Computed values

* amorphous SiO2 with 4.1 OH/nm², reaction O-H* + HfCl4 → O-HfCl3* + HCl at a full inhibitor layer of methanesulfonic acid (bound by MeSO3H + OH* → CH3SO3* + H2O; 3.4 per nm²), less one molecule per cell,, A = 1.45 nm², P = 10 Pa: transition-state theory on rev-vdW-DF2//r²SCAN+rVV10 (remark: not checked against measurements; one patch of a glass that a learned potential made; the slab has a lower form; with estimated vibrations) activation energy for reaction out of the adsorbed state from the Arrhenius equation at 250 °C 0.78 eV, log k (base 10, k in s⁻¹) for the surface reaction from the adsorbed state at 250 °C 5.6, lg(k_rev/s⁻¹), T = 250 °C 11.3, log10 of the reactive sticking coefficient at 250 °C -3.7
* β-Si3N4(0001) with 6.0 OH and 6.0 NH per nm², carrying the product of O-H* + Ru(EtCp)2 → O-Ru(EtCp)* + EtCpH, reaction Ru(EtCp)* + H2 → RuH(EtCp)* + H* (with that H on an atom that held the fragment), A = 1.50 nm², P = 10 Pa: transition-state theory on ωB97M-V//r²SCAN+rVV10 (remark: not checked against measurements; includes a rearrangement of the surface; the slab has a lower form) activation energy for reaction out of the adsorbed state from the Arrhenius equation at 250 °C 0.97 eV, log k (base 10, k in s⁻¹) for the surface reaction from the adsorbed state at 250 °C 3.4, log10 of the forward turnover frequency in s⁻¹ at 250 °C, neglecting the reverse reaction -3.5